According to r²SCAN, LiPdGeO4 in Imma has a distance to the next valence band of its spin of 0.04 eV.

According to r²SCAN+rVV10, C23H18Ag2N12 in P1 has a nearest neighbours (C–H) of 1.08 Å, a nearest neighbours (C–N) of 1.16 Å, a nearest neighbours (C–C) of 1.38 Å and a nearest neighbours (Ag–N) of 2.13 Å.

According to HSE06, C10H14N2O3 in P-1 has a calculated band gap of 2.9 eV.

According to r²SCAN, Cs3Ag2F9 in P-3m1 has an electron mass (in the ab plane) of 2.4 m_e.

At the r²SCAN level, CaGa2Al2 in P4/nmm shows a mean Bader basin volume (Ca) of 14.9 Å³, a mean Bader basin volume (Ga) of 29.6 Å³ and a mean Bader basin volume (Al) of 13.2 Å³.

At the r²SCAN+rVV10 level, BaBr4 in P-1 shows an energy of formation of -1.5 eV per atom.

According to r²SCAN, BaAg5 in P6/mmm has a calculated band gap of 0.0 eV.

At the r²SCAN+rVV10 level, Ba6AsSe2I3 in C2/m shows an electrons per atom (filled shells, Ba 5p) of 6.0, a band centre from the Fermi level (filled shells, Ba 5p) of -14.85 eV, an electrons per atom (filled shells, As 4s) of 1.8, a band centre from the Fermi level (filled shells, As 4s) of -10.17 eV, an electrons per atom (filled shells, As 4p) of 5.0 and a band centre from the Fermi level (filled shells, As 4p) of -2.26 eV.

According to r²SCAN, TiTaMoRu in P4mm has a states at the Fermi level per eV per atom of its element (Ti 3d) of 0.47, a states at the Fermi level per eV per atom of its element (Ta 5d) of 0.41, a states at the Fermi level per eV per atom of its element (Mo 4d) of 1.27 and a states at the Fermi level per eV per atom of its element (Ru 4d) of 0.49.

According to r²SCAN with spin–orbit coupling, Rb2HgZrCl6 in R-3 has a valence spin splitting of 0.00 meV, a valence spin splitting coefficient α of 0.00 eV Å, a conduction spin splitting of 0.00 meV and a conduction spin splitting coefficient α of 0.00 eV Å.

According to r²SCAN, Y2RuGe2 in C2/m has a states at the Fermi level of 0.50 per eV per atom.

According to r²SCAN, SrPdGa in P63/mmc has an interband ε2 (3 eV) of 5.1 and an interband ε2 (5 eV) of 2.5.

At the r²SCAN+rVV10 level, LiPuBr6 in C2/m shows a mean Bader charge (Li) of 0.91 e, a mean Bader charge (Pu) of 2.05 e and a mean Bader charge (Br) of -0.49 e.

According to r²SCAN, NaB3SeO7 in P21/c has an energy above hull of 0.0 meV/atom, a cohesive energy of 5.62 eV/atom and a density of 2.68 g/cm³.

At the r²SCAN level, Mg8Cu in I4/mmm shows an absorption of a small sphere in water (400 to 700 nm) of 5.5 μm²/μm³ and an absorption of a small sphere in water (700 to 1350 nm) of 1.4 μm²/μm³.

At the r²SCAN+U shifted to the HSE06 gap level, TlCoCl3 (thallium cobalt trichloride) in Pbca shows an onset of direct absorption at 1 per μm of 4.29 eV, a calculated onset above band gap of 0.13 eV, an onset of direct absorption at 10 per μm of 4.95 eV, a direct absorption at 589 nm of 0.00 per μm and an efficiency of an ideal solar cell 0.5 μm thick by direct absorption of 0.0 %.

According to r²SCAN, CeTcAsN in P4/nmm has a site moments (Ce) of -0.04 μB, a site moments (Tc) of 0.79 μB and a site moments (As) of -0.04 μB.

At the r²SCAN level, BaSr5Mg4 in P4/mmm shows a net moment of 0.0 μB per atom.

According to r²SCAN, SrYNi2As2 in P-3m1 has a mean Bader charge (Sr) of 1.39 e, a mean Bader charge (Y) of 1.78 e, a mean Bader charge (Ni) of -0.41 e and a mean Bader charge (As) of -1.17 e.

According to r²SCAN, Ti3InCN in P-3m1 (remark: metallic, and in good metals electrons carry most of the heat) has a bulk over shear modulus of 1.41, a longitudinal sound speed of 7.37 km/s, a transverse sound speed of 4.45 km/s, a mean sound speed of 4.92 km/s, a Debye temperature of 622 K and a minimum lattice thermal conductivity of 1.6 W/(m K).

At the r²SCAN level, YMg11Al in C2/m shows a states at the Fermi level per eV per atom of its element (Y 4d) of 1.08 and a states at the Fermi level per eV per atom of its element (Al 3p) of 0.36.

According to r²SCAN, Sc5RuAl4 in P4/mmm has a states at the Fermi level per eV per atom of its element (Sc 3d) of 0.51, a states at the Fermi level per eV per atom of its element (Ru 4d) of 0.15 and a states at the Fermi level per eV per atom of its element (Al 3p) of 0.17.

At the r²SCAN level, LaAu2Sn in Fm-3m shows an absorption of a small sphere in water (400 to 700 nm) of 26 μm²/μm³ and an absorption of a small sphere in water (700 to 1350 nm) of 3.2 μm²/μm³.

According to r²SCAN, NiCuAl in Cmcm has a plasma frequency of 6.04 eV, a rms Fermi velocity of 7.85 ×10⁵ m/s, a resistivity times mean free path of 10.9 ×10⁻¹⁶ Ω m², a lowest plasma frequency of 4.97 eV, a highest plasma frequency of 7.19 eV and a resistivity times mean free path along best axis of 7.80 ×10⁻¹⁶ Ω m².